DFT results

r²SCAN+rVV10 gives the indium aluminum antimonide InAl2Sb3 (P-4m2) a bulk modulus of 54 GPa. r2SCAN predicts that TlIn5Hf2(BO3)8 (R-3) has a bulk modulus of 122 GPa. r2SCAN gives Cu3O2 (R-3m) a bulk modulus of 56 GPa. r2SCAN predicts that the hafnium tin carbide Hf6Sn3C4 (P-6m2) has a bulk modulus of 152 GPa. r²SCAN+rVV10 predicts that Cs2SiSe3 (C2/m) has a bulk modulus of 16 GPa. r²SCAN+rVV10 gives HfTa5O8(PO4)2(P2O7)F3 (P-1) a bulk modulus of 47 GPa. PBEsol gives TiGe2 (Cmcm) a bulk modulus of 119 GPa. LDA predicts that the copper selenide Cu7Se4 (P-43m) has a bulk modulus of 101 GPa.